crystal & symmetry & theory & remark & energy of mixing from Ni3In and Co3In in the Pm-3m structure [meV/atom] \\
\hline
Co₅NiIn₂ & I4/mmm & DFT (r2SCAN) & doubtful: it includes the strain energy of another functional's geometry & -16.81 \\